First-principles data

Calculations on Sn3Si3CGe5 [P3m1] with PET-OMat-S (machine-learned potential) yield a volume of 23 Å³ per atom.